clean α-Al$_2$O$_3$(0001) surface, ordered monolayer of C6H6O (R-OH → RO* + H*, R = phenyl, H* on a surface anion), 2-molecule cell, 5.11 molecules/nm²; optB88-vdW on rev-vdW-DF2 geometries (remark: this kind of calculation missed its lab check; such changes were mostly too negative); surface-dipole contribution to the work function change on coating (vacuum-level step, no band bending) 1.51 eV
W(110) (clean surface), ordered monolayer of the amine C6H7N (R-NH2 → RNH2*, R = phenyl), 1-molecule cell, 3.54 molecules/nm²; rev-vdW-DF2 (remark: this kind of calculation missed its lab check; such changes were mostly too negative); change in work function after coating (Δφ) -2.09 eV